Calculations on tetragonal Na3AgCl4 (I4/mmm) with HSE06 yield a theoretical band gap of 3.65 eV.

With r2SCAN, we obtain for Sb-121 Mossbauer data on tetragonal Nb8PdSi2Sb4 (I-42m) an isomer shift against InSb (Sb) of 2.35 mm/s, a quadrupole coupling (Sb) of -2.66 mm/s, a field gradient Vzz (Sb) of 6.07 ×10²¹ V/m² and a field gradient's asymmetry (Sb) of 0.12.

Calculations on orthorhombic RbAgPu2Se4 (Cmcm) with r2SCAN+rVV10 yield a site moments (Pu) of 4.84 μB.

Calculations on monoclinic Ba3SrNi (Cc) with r2SCAN+rVV10 yield a net moment of 0.00 μB per atom.

With r2SCAN+rVV10, we obtain for tetragonal La2MgSb2 (P4/mbm) a quadrupole coupling size (Mg) of 2.57 MHz, a highest NQR line (Mg) of 0.772 MHz, a field gradient Vzz (Sb) of 13.4 ×10²¹ V/m², a field gradient's asymmetry (Sb) of 0.03, a quadrupole coupling size (Sb) of 176 MHz and a highest NQR line (Sb) of 52.7 MHz.

Calculations on trigonal InAlIrO6 (P-31c) with r2SCAN yield a sizes of spin moments (with spin-orbit coupling, Ir) of 0.97 μB and a sizes of spin moments (with spin-orbit coupling, O) of 0.15 μB.

Calculations on monoclinic Ni4Pt5 (C2/m) with r2SCAN yield an electrons per atom (filled shells, Ni 3d) of 8.7, a band centre from the Fermi level (filled shells, Ni 3d) of -2.11 eV, an electrons per atom (filled shells, Pt 5d) of 9.0 and a band centre from the Fermi level (filled shells, Pt 5d) of -3.72 eV.

Calculations on FeIr2Pt (I-4m2) with r2SCAN yield a states at Fermi level with spin-orbit coupling of 0.70 per eV per atom and a cohesive energy with spin-orbit coupling of 5.74 eV/atom.